Calculated properties

LAK on r2SCAN geometries run on In-Ga-O in the amorphous phase (In:Ga at. ratio 2:1), O atom (bonded to 2 In and 2 Ga; 3.44 Å from the defect) at an O vacancy (charge 0; the missing O was bonded to 4 In; nearest metals In at 1.6 Å, In at 2.2 Å, In at 2.2 Å, In at 2.6 Å and In at 3.6 Å) (remark: such values missed their lab check; a learned potential made the glass) finished: ¹⁷O quadrupole coupling constant (C_Q) = 3.20 MHz
r²SCAN run on amorphous InGaZnO4 of low density (4.75 g/cm³), O atom (bonded to 2 In and 1 Ga; to 1 In, 1 Ga and 2 Zn without the defect; 1.73 Å from the defect) at an O vacancy (charge +2; the missing O was bonded to 3 In and 1 Ga; nearest metals In at 2.0 Å, In at 2.2 Å, Ga at 2.4 Å, In at 2.8 Å and Zn at 3.6 Å) (remark: such values missed their lab check; a learned potential made the glass; includes a lasting rearrangement of the glass) finished: ¹⁷O quadrupole coupling constant (C_Q) = 4.68 MHz, EFG tensor asymmetry = 0.50
LAK on r2SCAN geometries run on amorphous In-Ga-Zn oxide (In:Ga:Zn = 3:1:1), O atom (bonded to 1 In, 1 Ga and 1 Zn; 3.22 Å from the defect) at an O vacancy holding one H (charge -1; as H on metal; the missing O was bonded to 4 In; nearest metals In at 2.1 Å, In at 2.1 Å, In at 2.5 Å, In at 2.6 Å and In at 2.8 Å) (remark: such values missed their lab check; a learned potential made the glass; it may ionize in a larger cell; metals trap two of the electrons, and in HSE06 such forms are almost never as stable as charge +1) finished: ¹⁷O quadrupole coupling constant (C_Q) = 4.34 MHz
LAK on r2SCAN geometries run on In-Ga-Zn oxide (amorphous, 1:4:1 metal atomic ratio), O atom (neighbours Ga at 1.80 Å (which has 4 O), Ga at 1.83 Å (4 O); 2.56 Å from the defect) at interstitial H (charge -1; as H on metal; nearest metals Ga at 1.7 Å, Zn at 1.9 Å, Ga at 2.5 Å, Ga at 2.6 Å and Ga at 3.2 Å) (remark: such values missed their lab check; a learned potential made the glass; usually not the lowest form at this charge) finished: ¹⁷O quadrupole coupling constant (C_Q) = -5.87 MHz, EFG tensor asymmetry = 0.43
r²SCAN run on amorphous In-Ga-Zn oxide (In:Ga:Zn = 3:2:1), O atom (neighbours Ga at 1.81 Å (which has 4 O), Zn at 2.06 Å (5 O), In at 2.23 Å (6 O), In at 2.31 Å (6 O); 2.72 Å from the defect) at an O vacancy (charge +2; the missing O was bonded to 1 In, 2 Ga and 1 Zn; nearest metals Zn at 2.4 Å, Ga at 2.5 Å, In at 2.8 Å, Ga at 2.9 Å and Ga at 3.5 Å) (remark: such values missed their lab check; a learned potential made the glass) finished: ¹⁷O quadrupole coupling constant (C_Q) = 2.60 MHz, EFG tensor asymmetry = 0.49
HSE06 on r2SCAN geometries run on In-Ga-O in the amorphous phase (In:Ga at. ratio 1:1), O atom (bonded to 3 Ga at 1.85 to 1.95 Å), melt-quench model no. 5, without defects (remark: such values missed their lab check; a learned potential made the glass) finished: ¹⁷O quadrupole coupling constant (C_Q) = 5.47 MHz
HSE06 on r2SCAN geometries run on amorphous Ga₂O₃, O atom (bonded to 3 Ga at 1.83 to 1.96 Å), melt-quench model no. 7, without defects (remark: such values missed their lab check; a learned potential made the glass) finished: ¹⁷O quadrupole coupling constant (C_Q) = 6.24 MHz
r²SCAN run on In-Zn-O in the amorphous phase (In:Zn at. ratio 1:2), O atom (bonded to 1 In and 3 Zn; 2.45 Å from the defect) at an O vacancy holding two H (charge +2; as one H on metal and a hydroxyl; the missing O was bonded to 1 In and 3 Zn; nearest metals Zn at 1.7 Å, In at 1.9 Å, Zn at 2.2 Å, Zn at 2.7 Å and In at 3.3 Å) (remark: such values missed their lab check; a learned potential made the glass) finished: ¹⁷O quadrupole coupling constant (C_Q) = -2.98 MHz, EFG tensor asymmetry = 0.54
r²SCAN run on In-Ga-Zn oxide (amorphous, 2:3:1 metal atomic ratio), O atom (bonded to 2 Ga and 1 Zn; 2.92 Å from the defect) at interstitial H (charge -1; as H on metal; nearest metals Zn at 1.6 Å, Zn at 1.8 Å, In at 2.6 Å, Ga at 3.1 Å and Ga at 3.4 Å) (remark: such values missed their lab check; a learned potential made the glass; usually not the lowest form at this charge; includes a lasting rearrangement of the glass) finished: ¹⁷O quadrupole coupling constant (C_Q) = 3.64 MHz, EFG tensor asymmetry = 0.67
HSE06 on r2SCAN geometries run on In-Ga-O in the amorphous phase (In:Ga at. ratio 1:2), O atom (bonded to 2 In and 1 Ga at 1.82 to 2.15 Å), melt-quench model no. 6, without defects (remark: such values missed their lab check; a learned potential made the glass) finished: ¹⁷O quadrupole coupling constant (C_Q) = 5.42 MHz
r²SCAN run on Ga-Zn-O in the amorphous phase (Ga:Zn at. ratio 1:1), O atom (bonded to 3 Ga and 1 Zn; to 2 Ga and 1 Zn without the defect; 3.28 Å from the defect) at an O vacancy (charge 0; the missing O was bonded to 2 Ga and 1 Zn; nearest metals Ga at 1.5 Å, Ga at 1.7 Å, Ga at 3.5 Å, Ga at 3.6 Å and Zn at 3.6 Å) (remark: such values missed their lab check; a learned potential made the glass; includes a lasting rearrangement of the glass) finished: ¹⁷O quadrupole coupling constant (C_Q) = -1.34 MHz, EFG tensor asymmetry = 0.51
r²SCAN run on In-Zn-O in the amorphous phase (In:Zn at. ratio 2:1), O atom (bonded to 3 In and 1 Zn; 3.17 Å from the defect) at an O vacancy holding two H (charge +2; as one H on metal and a hydroxyl; the missing O was bonded to 1 In and 2 Zn; nearest metals Zn at 1.7 Å, In at 2.1 Å, Zn at 2.5 Å, In at 3.4 Å and In at 3.5 Å) (remark: such values missed their lab check; a learned potential made the glass) finished: ¹⁷O quadrupole coupling constant (C_Q) = 2.79 MHz, EFG tensor asymmetry = 0.68
r²SCAN run on In-Ga-O in the amorphous phase (In:Ga at. ratio 1:5), O atom (bonded to 1 In and 2 Ga; 3.80 Å from the defect) at interstitial H (charge +1; as a hydroxyl; nearest metals Ga at 2.5 Å, Ga at 2.6 Å, In at 2.8 Å, Ga at 2.8 Å and Ga at 2.8 Å) (remark: such values missed their lab check; a learned potential made the glass; includes a lasting rearrangement of the glass) finished: ¹⁷O quadrupole coupling constant (C_Q) = 4.97 MHz, EFG tensor asymmetry = 0.70
r²SCAN run on amorphous Ga-Zn oxide (Ga:Zn = 1:2), O atom (bonded to 4 Zn; 2.60 Å from the defect) at an O vacancy (charge +2; the missing O was bonded to 1 Ga and 2 Zn; nearest metals Zn at 1.9 Å, Ga at 2.2 Å, Zn at 2.6 Å, Ga at 3.2 Å and Ga at 3.9 Å) (remark: such values missed their lab check; a learned potential made the glass; includes a lasting rearrangement of the glass) finished: ¹⁷O quadrupole coupling constant (C_Q) = 5.09 MHz, EFG tensor asymmetry = 0.26
HSE06 on r2SCAN geometries run on amorphous Ga-Zn oxide (Ga:Zn = 1:5), O atom (bonded to 4 Zn; 3.47 Å from the defect) at interstitial H (charge -1; as a hydroxyl; nearest metals Zn at 2.3 Å, Zn at 2.3 Å, Zn at 2.4 Å, Zn at 2.4 Å and Zn at 2.5 Å) (remark: such values missed their lab check; a learned potential made the glass; it may ionize in a larger cell; metals trap two of the electrons, and in HSE06 such forms are almost never as stable as charge +1; includes a lasting rearrangement of the glass) finished: ¹⁷O quadrupole coupling constant (C_Q) = 2.98 MHz
LAK on r2SCAN geometries run on amorphous In-Ga-Zn oxide (In:Ga:Zn = 5:1:6), O atom (bonded to 1 In, 1 Ga and 2 Zn; to 1 In and 3 Zn without the defect; 3.43 Å from the defect) at an O vacancy holding one H (charge +1; as H on metal; the missing O was bonded to 4 Zn; nearest metals Zn at 1.9 Å, Zn at 1.9 Å, Zn at 1.9 Å, Zn at 2.2 Å and Ga at 3.4 Å) (remark: such values missed their lab check; a learned potential made the glass) finished: ¹⁷O quadrupole coupling constant (C_Q) = 2.25 MHz
r²SCAN run on Ga-Zn-O in the amorphous phase (Ga:Zn at. ratio 2:1), O atom (neighbours Ga at 1.86 Å (which has 4 O), Ga at 1.87 Å (4 O), Zn at 1.98 Å (4 O); 2.4 Å from the defect) at an O vacancy (charge +2; the missing O was bonded to 2 Ga and 1 Zn; nearest metals Zn at 1.7 Å, Ga at 2.2 Å, Ga at 2.6 Å, Ga at 3.1 Å and Zn at 3.1 Å) (remark: such values missed their lab check; a learned potential made the glass; includes a lasting rearrangement of the glass) finished: ¹⁷O quadrupole coupling constant (C_Q) = 5.63 MHz, EFG tensor asymmetry = 0.59
HSE06 on r2SCAN geometries run on amorphous In2O3, O atom (bonded to 4 In; 2.74 Å from the defect) at interstitial H (charge -1; as H on metal; nearest metals In at 1.8 Å, In at 2.0 Å, In at 3.1 Å, In at 3.2 Å and In at 3.2 Å) (remark: such values missed their lab check; a learned potential made the glass; usually not the lowest form at this charge) finished: ¹⁷O quadrupole coupling constant (C_Q) = 3.03 MHz
LAK on r2SCAN geometries run on In-Ga-Zn oxide (amorphous, 2:1:3 metal atomic ratio), O atom (bonded to 1 In and 3 Zn; 1.75 Å from the defect) at an O vacancy (charge +2; the missing O was bonded to 2 In and 2 Zn; nearest metals Zn at 1.8 Å, In at 2.6 Å, Zn at 2.6 Å, In at 2.7 Å and In at 3.4 Å) (remark: such values missed their lab check; a learned potential made the glass; includes a lasting rearrangement of the glass; the sign means little, as η is near 1) finished: ¹⁷O quadrupole coupling constant (C_Q) = -2.73 MHz
r²SCAN run on amorphous In-Ga-Zn oxide (In:Ga:Zn = 1:1:2), O atom (bonded to 2 In and 1 Zn at 1.96 to 2.07 Å), defect-free, quenched sample 8 (remark: such values missed their lab check; a learned potential made the glass) finished: ¹⁷O quadrupole coupling constant (C_Q) = 3.80 MHz, EFG tensor asymmetry = 0.28
r²SCAN run on In-Ga-Zn oxide (amorphous, 10:1:1 metal atomic ratio), O atom (bonded to 3 In and 1 Zn at 2.10 to 2.20 Å), melt-quench model no. 7, without defects (remark: such values missed their lab check; a learned potential made the glass) finished: ¹⁷O quadrupole coupling constant (C_Q) = 3.22 MHz, EFG tensor asymmetry = 0.48
r²SCAN run on In-Zn-O in the amorphous phase (In:Zn at. ratio 1:3), O atom (neighbours Zn at 1.99 Å (which has 5 O), Zn at 2.01 Å (4 O), Zn at 2.07 Å (4 O), In at 2.09 Å (6 O); 2.42 Å from the defect) at interstitial H (charge -1; as H on metal; nearest metals Zn at 1.6 Å, In at 1.9 Å, Zn at 2.7 Å, Zn at 3.0 Å and Zn at 3.1 Å) (remark: such values missed their lab check; a learned potential made the glass; usually not the lowest form at this charge) finished: ¹⁷O quadrupole coupling constant (C_Q) = 4.95 MHz, EFG tensor asymmetry = 0.48
HSE06 on r2SCAN geometries run on In-Ga-Zn oxide (amorphous, 4:2:3 metal atomic ratio), O atom (bonded to 3 In; 3.07 Å from the defect) at an O vacancy holding one H (charge -1; as H on metal; the missing O was bonded to 1 In, 1 Ga and 2 Zn; nearest metals Ga at 1.7 Å, Zn at 1.9 Å, Zn at 1.9 Å, In at 2.6 Å and Ga at 3.2 Å) (remark: such values missed their lab check; a learned potential made the glass; metals trap two of the electrons, and in HSE06 such forms are almost never as stable as charge +1) finished: ¹⁷O quadrupole coupling constant (C_Q) = 6.26 MHz
LAK on r2SCAN geometries run on In-Zn-O in the amorphous phase (In:Zn at. ratio 1:1), O atom (neighbours Zn at 1.94 Å (which has 4 O), Zn at 2.04 Å (4 O), In at 2.17 Å (6 O), In at 2.45 Å (4 O); 3.85 Å from the defect) at an O vacancy (charge 0; the missing O was bonded to 1 In and 2 Zn; nearest metals Zn at 1.7 Å, In at 1.8 Å, Zn at 2.3 Å, Zn at 3.4 Å and Zn at 3.5 Å) (remark: such values missed their lab check; a learned potential made the glass; the structure isn't a minimum in HSE06) finished: ¹⁷O quadrupole coupling constant (C_Q) = -2.21 MHz, EFG tensor asymmetry = 0.49
r²SCAN run on In-Ga-Zn oxide (amorphous, 5:1:3 metal atomic ratio), O atom (bonded to 1 In, 1 Ga and 2 Zn at 1.86 to 2.37 Å), melt-quench model no. 6, without defects (remark: such values missed their lab check; a learned potential made the glass) finished: ¹⁷O quadrupole coupling constant (C_Q) = -3.66 MHz, EFG tensor asymmetry = 0.12
HSE06 on r2SCAN geometries run on Ga-Zn-O in the amorphous phase (Ga:Zn at. ratio 5:1), O atom (bonded to 2 Ga and 1 Zn at 1.78 to 2.01 Å), melt-quench model no. 4, without defects (remark: such values missed their lab check; a learned potential made the glass) finished: ¹⁷O quadrupole coupling constant (C_Q) = 4.51 MHz
r²SCAN run on In-Zn-O in the amorphous phase (In:Zn at. ratio 5:1), O atom (bonded to 4 In; 3.02 Å from the defect) at an O vacancy (charge 0; the missing O was bonded to 2 In and 1 Zn; nearest metals In at 1.2 Å, In at 2.1 Å, Zn at 2.2 Å, Zn at 3.1 Å and In at 3.4 Å) (remark: such values missed their lab check; a learned potential made the glass) finished: ¹⁷O quadrupole coupling constant (C_Q) = 1.77 MHz, EFG tensor asymmetry = 0.65
HSE06 on r2SCAN geometries run on In-Ga-Zn oxide (amorphous, 1:2:1 metal atomic ratio), O atom (bonded to 1 In, 1 Ga and 1 Zn at 1.81 to 2.10 Å), melt-quench model no. 8, without defects (remark: such values missed their lab check; a learned potential made the glass; the sign means little, as η is near 1) finished: ¹⁷O quadrupole coupling constant (C_Q) = 3.44 MHz